Computed values

With PBE+D3, we obtain for a free-standing 2D crystal of Sn3ZnO4 (space group Amm2) (1 layer thick) a directionally averaged hole effective mass (harmonic mean) of 4.003 m_0.